First-principles data

According to optB88-vdW//rev-vdW-DF2, the reaction Ru(C6H6)(chd)* → Ru(cyclo[CCHCHCHCHCH])(chd)* + H* on Ru(0001) precovered with 3.8 CO per nm² (1.59 nm² cell, chd: 1,3-cyclohexadiene) (remark: the same calculation in rev-vdW-DF2 missed its lab check on clean surfaces' barriers) has an intrinsic activation energy of the surface step, from the adsorbed reactant of 0.92 eV and a reverse activation barrier from the separately adsorbed products of 3.11 eV.